When CuMgY₄ (space group #216) is calculated with r²SCAN, the bulk elastic modulus is 47 GPa.
We ran r²SCAN on Pd₅Sc₃ (space group #65) and found that its bulk elastic modulus is 132 GPa.
We ran r²SCAN on HfSc₂O₅ (space group #63) and found that its bulk elastic modulus is 170 GPa.
We ran r²SCAN on Co₉Si₄B₂ (space group #121) and found that its bulk elastic modulus is 238 GPa.
We ran r²SCAN on In₅Cd₅Mg₂ (space group #12) and found that its bulk elastic modulus is 49 GPa.
We ran r²SCAN+rVV10 on Ga₂Mg₂Se₅ (space group #164) and found that its bulk elastic modulus is 40 GPa.
When OsNiBa₂O₆ (space group #164) is calculated with r²SCAN, the bulk elastic modulus is 130 GPa.
When Sc4SbTe3 (space group I4/mmm) is calculated with r²SCAN, the bulk elastic modulus is 67 GPa.
We ran r²SCAN on Hf5Sn3B (space group P63/mcm) and found that its bulk elastic modulus is 125 GPa.
We ran r²SCAN on Ba₆Ga₂O₁₀ (space group #87) and found that its bulk elastic modulus is 70 GPa.
When Li2CeAs2 (space group P-3m1) is calculated with r²SCAN, the bulk elastic modulus is 52 GPa.
When Ag2TiTeO6 (space group R3) is calculated with r²SCAN+rVV10, the bulk elastic modulus is 117 GPa.
We ran r²SCAN on Al₅AgS₈ (space group #216) and found that its bulk elastic modulus is 92 GPa.
We ran r²SCAN on Nb₃ScC₄ (space group #221) and found that its bulk elastic modulus is 280 GPa.
When GdSeF (space group #129) is calculated with r²SCAN, the bulk elastic modulus is 98 GPa.
We ran r²SCAN on ZrHf₃BN₃ (space group #221) and found that its bulk elastic modulus is 246 GPa.